Calculated properties

Compound & Space group & Functional & Result \\
\hline
C$_8$H$_{20}$Cl$_3$NPd & C2/m, monoclinic & r2SCAN+rVV10 & effective mass of electrons along the crystallographic c axis 7.4 m_0 \\
MgRhF6 & R-3 & r2SCAN meta-GGA & m$_e$* in the ab plane 9.1 m_0; effective mass of electrons along the crystallographic c axis 6.0 m_0 \\
Li6CaAmO6 & P-31c & r2SCAN meta-GGA & m$_e$* in the ab plane 14 m_0; effective mass of electrons along the crystallographic c axis 8.4 m_0 \\
YCrMoO6 & P-31c & r2SCAN+U & m$_e$* in the ab plane 2.8 m_0; effective mass of electrons along the crystallographic c axis 1.6 m_0 \\
Ba$_4$Ru$_2$WO$_{12}$ & R3m, rhombohedral & r2SCAN meta-GGA & m$_e$* in the ab plane 2.0 m_0 \\
Na$_3$Pm$_2$AcSe$_6$ & C2/m, monoclinic & r2SCAN+rVV10 & effective electron mass in the b direction 0.45 m_0; m$_e$* at 6° from the (100) plane normal 0.50 m_0; electron effective mass m$_e$* at 6° from c 0.64 m_0 \\
Rb3Sc2NpTe6 & C2/m & r2SCAN+rVV10 & effective electron mass in the b direction 0.60 m_0; effective mass m$_n$* for electrons 3° away from the a axis 0.63 m_0; electron mass 3° off the ab-plane normal 1.1 m_0 \\
NiScTeO$_6$ & P4$_2$nm, tetragonal & r2SCAN+U & m$_e$* in the ab plane 24 m_0; effective mass of electrons along the crystallographic c axis 36 m_0 \\
BaSrY$_4$Cu$_2$O$_{10}$ & Pmc2$_1$, orthorhombic & r2SCAN meta-GGA & electron effective mass along [100] 10 m_0; effective mass of electrons along the crystallographic c axis 18 m_0 \\
BaNb2O6 & P4/m & r2SCAN meta-GGA & m$_e$* in the ab plane 16 m_0; effective mass of electrons along the crystallographic c axis 0.40 m_0 \\
boron nitride (BN) & P6$_3$/mmc, hexagonal & r2SCAN+rVV10 & m$_e$* in the ab plane 0.42 m_0; effective mass of electrons along the crystallographic c axis 0.81 m_0 \\
Ba2CeNbO6 & I4/m & r2SCAN+U & m$_e$* in the ab plane 1.2 m_0; effective mass of electrons along the crystallographic c axis 0.57 m_0 \\
Ge2ON2 & Cc & r2SCAN meta-GGA & electron mass 4° off the ab-plane normal 0.26 m_0; effective mass m$_n$* for electrons 4° away from the a axis 0.33 m_0; effective electron mass in the b direction 0.37 m_0 \\
C$_{13}$H$_{15}$NO$_4$ & P$\bar{1}$, triclinic & r2SCAN+rVV10 & electron effective mass at 21° from [011] 7.7 m_0; electron effective mass at 15° from [11$\bar{1}$] 23 m_0; electron effective mass at 16° from [101] 26 m_0 \\
calcium thioaluminate (CaAl$_2$S$_4$) & Cccm, orthorhombic & r2SCAN meta-GGA & effective electron mass in the b direction 0.59 m_0; electron effective mass along [100] 0.61 m_0; effective mass of electrons along the crystallographic c axis 2.2 m_0 \\
Lu5Os2O12 & C2/m & r2SCAN meta-GGA & effective mass m$_n$* for electrons 2° away from the a axis 4.4 m_0; effective electron mass in the b direction 17 m_0; electron mass 2° off the ab-plane normal 24 m_0 \\